* ordered Si₀.₅Ge₀.₁₂₅Sn₀.₃₇₅ (#35): rev-vdW-DF2 density of states N(E) averaged over approximately E_F ± 0.2 eV 0.033 states/eV per atom